GeSi2O6 in C2, #5, neutral Si antisite on the Ge site, 36-atom simulation cell | DFT (PBEsol) | mean outward shift of the defect site's first shell of neighbours: -0.115 Å | largest shift of a host atom: 0.140 Å
Na2AgBi3S6 in P-1, neutral Ag-on-Na antisite, 24-atom cell | DFT (PBE) | mean outward shift of the defect site's first shell of neighbours: -0.058 Å | largest shift of a host atom: 0.094 Å
ordered Ta0.5Nb0.5C in R-3m, #166, neutral C vacancy, 28-atom simulation cell | DFT (LDA) | mean outward shift of the defect site's first shell of neighbours: 0.097 Å | largest shift of a host atom: 0.102 Å
PbHgNa2Li4 in P4/mmm, #123, neutral Li antisite on the Hg site, 32-atom simulation cell | DFT (r2SCAN) | mean outward shift of the defect site's first shell of neighbours: 0.079 Å | largest shift of a host atom: 0.138 Å
ScInN2 in P2/m, neutral N vacancy (site 4 of 4), 24-atom cell | DFT (PBEsol) | mean outward shift of the defect site's first shell of neighbours: -0.014 Å | largest shift of a host atom: 0.136 Å
ZrPbTe3 in R3m, #160, neutral Te vacancy (site 3 of 3), 35-atom simulation cell | rev-vdW-DF2 | mean outward shift of the defect site's first shell of neighbours: -0.252 Å | largest shift of a host atom: 0.294 Å
rhombohedral AlLaO3, neutral O vacancy, 40-atom simulation cell | DFT (PBE) | mean outward shift of the defect site's first shell of neighbours: 0.011 Å | largest shift of a host atom: 0.055 Å
ScMg4Na in F-43m, #216, neutral Sc antisite on the Na site, 24-atom simulation cell | DFT (PBEsol) | mean outward shift of the defect site's first shell of neighbours: -0.085 Å | largest shift of a host atom: 0.152 Å
Fe3Mn5 in I4/mmm, #139, neutral Mn vacancy (next to 4 Fe and 8 Mn), 32-atom simulation cell | DFT (PBEsol) (remark: doubtful) | mean outward shift of the defect site's first shell of neighbours: -0.032 Å | largest shift of a host atom: 0.059 Å
ordered Si0.5Ge0.25Sn0.25 in P3m1, #156, neutral Sn vacancy, 36-atom simulation cell | DFT (r2SCAN) | mean outward shift of the defect site's first shell of neighbours: -0.493 Å | largest shift of a host atom: 0.664 Å
GaB2As3 in P3m1, #156, neutral B antisite on the As site (site 5 of 6), 36-atom simulation cell | DFT (r2SCAN) | mean outward shift of the defect site's first shell of neighbours: -0.319 Å | largest shift of a host atom: 0.518 Å
In4GaAs5 in Cm, neutral In vacancy (site 2 of 4), 30-atom cell | DFT (r2SCAN) | mean outward shift of the defect site's first shell of neighbours: -0.317 Å | largest shift of a host atom: 0.344 Å
ZnSnBi2 in R3m, neutral Sn-on-Bi antisite (next to 1 Sn and 3 Zn), 28-atom cell | DFT (PBE) | mean outward shift of the defect site's first shell of neighbours: -0.083 Å | largest shift of a host atom: 0.085 Å
MgNaBO3 in C2/c, #15, neutral O vacancy (5-fold site), 36-atom simulation cell | DFT (r2SCAN) | mean outward shift of the defect site's first shell of neighbours: -0.179 Å | largest shift of a host atom: 0.179 Å
AlBNSb in P3m1, #156, neutral B vacancy, 36-atom simulation cell | DFT (r2SCAN) (remark: doubtful: a label or description may not fit the structure that was computed) | mean outward shift of the defect site's first shell of neighbours: 0.258 Å
Li5Cl4Br in I4/mmm, neutral Li vacancy (next to 6 Cl), 50-atom cell | DFT (PBEsol) | mean outward shift of the defect site's first shell of neighbours: 0.102 Å | largest shift of a host atom: 0.125 Å
ordered PtS0.75Se1.25 in P3m1, #156, neutral Se vacancy (site 2 of 5), 36-atom simulation cell | PBE+D3(BJ) | mean outward shift of the defect site's first shell of neighbours: -0.013 Å | largest shift of a host atom: 0.074 Å
AlYO3 in Pnma, #62, neutral Al vacancy, 40-atom simulation cell | DFT (r2SCAN) | mean outward shift of the defect site's first shell of neighbours: 0.137 Å | largest shift of a host atom: 0.194 Å
Li2CaSiO4 in I-42m, neutral Ca-on-Li antisite, 32-atom cell | DFT (r2SCAN) | mean outward shift of the defect site's first shell of neighbours: 0.249 Å | largest shift of a host atom: 0.251 Å
ZnNaAs in P4/nmm, #129, neutral Zn vacancy, biaxially strained by +2.25% in the (001) plane, cell of 24 atoms | DFT (PBEsol) | mean outward shift of the defect site's first shell of neighbours: 0.002 Å | largest shift of a host atom: 0.113 Å
ordered Sn1.5Ge1.5N4 in R3, #146, neutral N vacancy (next to 3 Sn), 28-atom simulation cell | DFT (PBE) | mean outward shift of the defect site's first shell of neighbours: -0.191 Å | largest shift of a host atom: 0.193 Å
Pd2ZrSrSb2 in R3m, #160, neutral Zr antisite on the Sb site (3-fold site), 24-atom simulation cell | DFT (PBEsol) | mean outward shift of the defect site's first shell of neighbours: -0.156 Å | largest shift of a host atom: 0.408 Å
ordered Ga0.75Al0.25As in P3m1, #156, neutral Al antisite on the Ga site (site 1 of 3), 32-atom simulation cell | DFT (PBEsol) | mean outward shift of the defect site's first shell of neighbours: -0.006 Å | largest shift of a host atom: 0.007 Å
Mg3ZnF8 in Immm, neutral F vacancy (site 2 of 3), 36-atom cell | DFT (PBEsol) | mean outward shift of the defect site's first shell of neighbours: -0.065 Å | largest shift of a host atom: 0.451 Å